formula & symmetry & system & theory & linear absorption coefficient at a wavelength of 480 nm from HSE06 hybrid-functional bands [per μm] & electronic contribution to the relative permittivity from HSE06 bands at the independent-particle level \\
\hline
ilmenite-type CuVO$_{3}$ & #148 & wavelength: 480 & HSE06 with independent particles & 53.99 & 11.02 \\